DFT results

gas-phase reaction CuCp(CNMe) → CuCp + CNMe, CNMe: methyl isocyanide by a collision-limit estimate on ωB97M-V//PBE0-D3(BJ) (remark: not checked against measurements; unsure, as CCSD(T) disagrees) => log10 k$_{∞}$ (s⁻¹), upper bound, 200 °C -4.6, log10 k$_{∞}$ (s⁻¹), upper bound, 300 °C -0.8, log10 k$_{∞}$ (s⁻¹), upper bound, 400 °C 1.9
non-crystalline Si$_{3}$N$_{4}$ with 4.3 surface NH$_{2}$ and 4.3 surface NH per square nanometer, bis(cyclopentadienyl)dimethylhafnium adsorbed, cell footprint 1.16 nm² by transition-state theory on HSE06-D3(BJ)//r2SCAN+rVV10 (remark: not checked against measurements; one patch of a glass that a learned potential made; the slab has a lower form) => Arrhenius E$_{a}$ for molecular desorption at 250 °C 0.87 eV, log10 of the rate constant for non-dissociative desorption in s⁻¹ at 150 °C 7.3, log10 of the rate constant for non-dissociative desorption in s⁻¹ at 250 °C 9.3, log10 of the rate constant for non-dissociative desorption in s⁻¹ at 350 °C 10.6, log10 of the rate constant for non-dissociative desorption in s⁻¹ at 450 °C 11.6
isolated neutral Co–Ni atom pair, classical trajectories on the repulsive branch of the lowest potential curve found, at the stated c.m. energy by scalar-relativistic PBE0 (remark: not checked against measurements) => momentum-transfer cross section at 100 eV 3.15 Å², momentum-transfer cross section at 300 eV 1.97 Å², momentum-transfer cross section at 1000 eV 1.06 Å², momentum-transfer cross section at 3000 eV 0.565 Å²
GaN, nitrogen-site vacancy, net spin moment: 0 μB for charge +3, 1 μB for charge +2 by HSE06 + one-dimensional multiphonon theory (remark: one charge is never the lowest (negative U); other routes probably dominate; the repulsion is overstated; depends on where the coupling is taken; such values missed their lab check badly, and real capture can be far faster) => direct nonradiative multiphonon hole capture cross section at T = 300 K, initial charge state +2 5.3e-22 cm², direct nonradiative multiphonon hole capture cross section at T = 150 K, initial charge state +2 1.7e-23 cm², direct nonradiative multiphonon hole capture cross section at T = 450 K, initial charge state +2 2.5e-21 cm², hole capture coefficient C$_{p}$ at 300 K by direct multiphonon capture, initial charge state +2 5.3e-15 cm³/s, E$_{a}$(σ$_{p}$) near 300 K, q = +2 before capture 0.11 eV
isolated neutral H–F atom pair, sign convention: + for a positive F end, state: lowest found by scalar-relativistic r2SCAN => net electric dipole at a pair distance of 0.05 Å -0.08 D, net electric dipole at a pair distance of 0.07 Å -0.16 D, net electric dipole at a pair distance of 0.1 Å -0.31 D, net electric dipole at a pair distance of 0.125 Å -0.44 D, net electric dipole at a pair distance of 0.15 Å -0.55 D, net electric dipole at a pair distance of 0.2 Å -0.74 D
Mo (#229), unsupported (110) film with a thickness of 1.12 nm, made, 5 layers of atoms, upper face decorated with ordered nitrogen adatoms (7.1 nm⁻²), J ∥ [001], T = 300 K by RPBE on rescaled r2SCAN geometries (remark: not checked against measurements) => ballistic-limit G/W (chemical potential shift Δμ = -0.2 eV) 14.1 G₀/nm, ballistic-limit G/W (chemical potential shift Δμ = -0.1 eV) 14.0 G₀/nm, ballistic-limit G/W (chemical potential shift Δμ = +0.1 eV) 11.4 G₀/nm, ballistic-limit G/W (chemical potential shift Δμ = +0.2 eV) 12.6 G₀/nm
Ni, tin at a substitutional site by RPBE (remark: this method missed its lab check) => isotropic elastic dipole (positive for lattice expansion) 10.1 eV
Ru(0001), with a quarter layer of O in hcp hollows (2×2), surface Ru atom (bonded to O and 9 Ru, and to B of the adsorbate; 1.1 Å below the adsorbate-free surface's top heavy atom) beside intact adsorbed BH3, coverage 0.99 per nm² by r2SCAN on r2SCAN+rVV10 geometries (remark: at best metastable, as a reacted form is lower) => ground-state q$_{Bader}$(Ru) 0.16 e, Bader charge of Ru with the core hole (hole charge included) -0.16 e
low-density amorphous InGaZnO$_{4}$ (5.24 g/cm³), O atom (bonded to 1 In, 1 Ga and 1 Zn; to 2 In, 1 Ga and 1 Zn without the defect; 2.93 Å from the defect) at an O vacancy holding one H (charge -1; as H on metal; the missing O was bonded to 2 In and 2 Zn; nearest metals In at 1.5 Å, In at 2.1 Å, Zn at 2.5 Å, Zn at 2.6 Å and Ga at 3.9 Å) by DFT (r2SCAN) (remark: such values missed their lab check; a learned potential made the glass; metals trap two of the electrons, and in HSE06 such forms are almost never as stable as charge +1) => ¹⁷O QCC (C_Q) 3.50 MHz, electric field gradient asymmetry parameter 0.44
aqueous species ZrF$_{5}$(H$_{2}$O)⁻, octahedral structure, 2S + 1 = 1 by ωB97M-V/SMD//B3LYP-D4 with no outer waters => E$_{HOMO}$ -12.303 eV, LUMO energy (may be a diffuse state) 0.734 eV, gas-to-solution transfer energy (continuum solvent model) -282.9 kJ mol⁻¹, dipole moment about the center of mass 7.69 D
4H-SiC (#186), tellurium-on-carbon substitution, 4H, C(k) site, neutral charge state, defect concentration 1×10²⁰ cm⁻³, directionally averaged by PBEsol (partly with r2SCAN force constants) + T-matrix and Boltzmann transport (remark: the same calculation in r2SCAN missed its lab check; from a small supercell, whose images affect the defect strongly) => LTC at 300 K with the defect modelled solely by its mass difference ΔM 144 W m⁻¹ K⁻¹, κ$_{L}$ (300 K, defect IFC perturbation only) 214 W m⁻¹ K⁻¹
amorphous gallium zinc oxide with an atomic Ga:Zn ratio of 5:1, O atom (neighbours Ga at 1.80 Å (which has 3 O), Ga at 1.85 Å (5 O), Zn at 2.07 Å (5 O); 3.24 Å from the defect) at an O vacancy holding one H (charge 0; as H on metal; the missing O was bonded to 3 Ga; nearest metals Ga at 1.5 Å, Ga at 1.8 Å, Ga at 2.1 Å, Ga at 3.2 Å and Ga at 3.7 Å) by DFT (r2SCAN) (remark: a learned potential made the glass; this form is never the stable one in HSE06) => l = 0 component of the spin population in the atom's PAW augmentation sphere 0.003 electrons, spin-up minus spin-down p occupancy of the atom's PAW sphere 0.054 electrons
clean α-Al$_{2}$O$_{3}$(0001) surface, ordered monolayer of the carboxylic acid C11H5F17O2 (R-COOH → RCOO* + H*, R = 1H,1H,2H,2H-perfluorodecyl, H* on a surface anion) by BEEF-vdW on rev-vdW-DF2 geometries (remark: not checked against measurements; a small difference, which magnifies errors; at one density or more, includes a rearrangement of the surface) => ΔE$_{rxn}$ per additional molecule for a coverage change from 2.56 to 3.41 nm⁻² (exothermic if negative) -3.4 eV
adsorbed cyclo[CH$_{2}$CH$_{2}$CH$_{2}$CH$_{2}$CH$_{2}$CH$_{2}$] on the Si-terminated Mo$_{5}$Si$_{3}$(110) surface by rev-vdW-DF2 (remark: this method missed its lab check) => surface binding energy of the adsorbate, E$_{b}$ (negative if bound) -0.49 eV, formation energy relative to CH$_{4}$(g) and H$_{2}$(g) 3.32 eV
amorphous mixed oxide of indium, gallium and zinc in the atomic proportions 3:2:1, Ga atom (bonded to 4 O; 3.75 Å from the defect) at an O vacancy (charge +2; the missing O was bonded to 2 In, 1 Ga and 1 Zn; nearest metals Zn at 2.5 Å, In at 2.8 Å, Ga at 2.8 Å, In at 3.3 Å and In at 3.5 Å) by DFT (r2SCAN) (remark: such values missed their lab check; a learned potential made the glass; includes a lasting rearrangement of the glass) => ⁷¹Ga quadrupolar coupling constant C_Q -15.1 MHz, electric field gradient asymmetry parameter 0.67
gas-phase reaction PI2 → PI + I by a collision-limit estimate on PBE0-D3(BJ) (remark: not checked against measurements) => log10 k$_{∞}$ (s⁻¹), upper bound, 200 °C -7.0, log10 k$_{∞}$ (s⁻¹), upper bound, 300 °C -3.1, log10 k$_{∞}$ (s⁻¹), upper bound, 400 °C -0.3